Formula & Case & Method & Remark & Highest-frequency Γ mode without LO–TO splitting [cm⁻¹] \\
\hline
SnS2 & sheet & PBE+D3(BJ) & without LO-TO splitting & 354 \\